First-principles data

harmonic transition-state theory on r2SCAN+rVV10//rev-vdW-DF2 run on the reaction CH3C* + O* → CH2C* + OH* on Rh(100) (remark: the same calculation in rev-vdW-DF2 missed its lab check on barriers) finished: log10 of the forward rate constant in site⁻¹ s⁻¹ at 200 °C and unit coverages = -1.5, log10 of the forward rate constant in site⁻¹ s⁻¹ at 300 °C and unit coverages = 0.8, log10 of the forward rate constant in site⁻¹ s⁻¹ at 400 °C and unit coverages = 2.4, log10 of the backward rate constant in site⁻¹ s⁻¹ at 300 °C and unit coverages = 2.5
harmonic transition-state theory on optB88-vdW//rev-vdW-DF2 run on RuF5* dissociation to RuF4* + F* on NH/Ru(0001) with 7.9 NH species/nm², slab area 1.02 × 10⁻¹⁴ cm² per cell (remark: the same calculation in rev-vdW-DF2 missed its lab check on clean surfaces' barriers; the layer rearranges into a higher form than its reference, and a lower one may exist; may be too fast, as any rise to the separated fragments isn't counted) finished: log₁₀ of the forward rate constant k_f (s⁻¹) at 200 °C = 7.9, log₁₀ of the forward rate constant k_f (s⁻¹) at 300 °C = 9.0, log₁₀ of the forward rate constant k_f (s⁻¹) at 400 °C = 9.7, log10 of the probability of reaction per impinging gas molecule at 300 °C, provided the layer does not block it = 0.0
harmonic transition-state theory on rev-vdW-DF2 run on the reaction CH3CH2OH* → CH3CH2O* + H* on Ir(111) precovered with 1.9 hfac per nm², 1.61 nm² cell, hfac: hexafluoroacetylacetonate (remark: this method missed its lab check on clean surfaces' barriers) finished: log₁₀ of the forward rate constant k_f (s⁻¹) at 200 °C = 4.1, log₁₀ of the forward rate constant k_f (s⁻¹) at 300 °C = 5.7, log₁₀ of the forward rate constant k_f (s⁻¹) at 400 °C = 6.8, log10 of the backward rate constant in site⁻¹ s⁻¹ at 300 °C and unit coverages = 9.4
harmonic transition-state theory on RPBE//rev-vdW-DF2 run on CH3OH(ads) → CH3O(ads) + H(ads) on Mo(321) at a F precoverage of 10.8 nm⁻², slab area 1.11 × 10⁻¹⁴ cm² per cell (remark: the reactant is unbound in this method, so this means little) finished: log₁₀ of the forward rate constant k_f (s⁻¹) at 200 °C = 7.1, log₁₀ of the forward rate constant k_f (s⁻¹) at 300 °C = 8.3, log₁₀ of the forward rate constant k_f (s⁻¹) at 400 °C = 9.1
harmonic transition-state theory on r2SCAN+rVV10//rev-vdW-DF2 run on the reaction Al(CH3CH(CH2)CH3)3Cl* → Al(CH3CH(CH2)CH3)2Cl* + CH3CH(CH2)CH3* on Al-terminated D023-ZrAl3(110) (remark: the same calculation in rev-vdW-DF2 missed its lab check on barriers; the barrier may be too low, as DFT didn't follow the whole path) finished: log₁₀ of the forward rate constant k_f (s⁻¹) at 200 °C = 9.2, log₁₀ of the forward rate constant k_f (s⁻¹) at 300 °C = 10.0, log₁₀ of the forward rate constant k_f (s⁻¹) at 400 °C = 10.6, log10 of the backward rate constant in site⁻¹ s⁻¹ at 300 °C and unit coverages = 4.2